Simulation summary

MoPt (Pmma) by PBEsol (remark: not checked against measurements) -> Fermi surface area summed over both spins 33.2 Å⁻², mean Fermi velocity 4.91 ×10⁵ m/s, density of states at the Fermi level 0.849 states/(eV atom)
Heusler AlScCu2 by TASK (remark: not checked against measurements) -> Fermi surface area summed over both spins 24.6 Å⁻², mean Fermi velocity 7.18 ×10⁵ m/s, density of states at the Fermi level 0.342 states/(eV atom)
MnP-type IrSi (Pnma) by LAK (remark: not checked against measurements; the lattice has imaginary phonons at 295 K in one or more functionals) -> Fermi surface area summed over both spins 17.7 Å⁻², mean Fermi velocity 5.03 ×10⁵ m/s, density of states at the Fermi level 0.317 states/(eV atom)
B27-TiB by TASK (remark: not checked against measurements) -> Fermi surface area summed over both spins 29.0 Å⁻², mean Fermi velocity 4.57 ×10⁵ m/s, density of states at the Fermi level 0.427 states/(eV atom)
Ni4LuB (P6/mmm) by RPBE (remark: not checked against measurements) -> Fermi surface area summed over both spins 19.5 Å⁻², mean Fermi velocity 4.06 ×10⁵ m/s, density of states at the Fermi level 0.410 states/(eV atom)
LiB (P63/mmc) by HSE06 (remark: not checked against measurements; the lattice has imaginary phonons at 295 K in one or more functionals) -> Fermi surface area summed over both spins 16.8 Å⁻², mean Fermi velocity 9.47 ×10⁵ m/s, density of states at the Fermi level 0.160 states/(eV atom)
D023 ZrAl3 (I4/mmm), D023 structure by HSE06 (remark: not checked against measurements) -> Fermi surface area summed over both spins 15.7 Å⁻², mean Fermi velocity 8.69 ×10⁵ m/s, density of states at the Fermi level 0.209 states/(eV atom)
Heusler AlHfCu2 by TASK (remark: not checked against measurements) -> Fermi surface area summed over both spins 25.7 Å⁻², mean Fermi velocity 8.81 ×10⁵ m/s, density of states at the Fermi level 0.265 states/(eV atom)